Calculated properties

a slab model of the monoclinic Hf0.5Zr0.5O2 (110) surface (P21/c, free-standing, 8 cation layers) (planes occupied alternately by Hf and Zr, each termination modified by 1 × (2 N instead of 3 O) in a 38 Å² cell) was studied in HSE06 on r2SCAN+rVV10 geometries (remark: this method missed its lab check; the k-mesh can miss a band edge), where its ionization energy (IE) from the bulk VBM to the higher of the two faces' vacuum levels equals 6.76 eV and its bulk-referenced ionization potential on the side with the lower vacuum level equals 6.43 eV.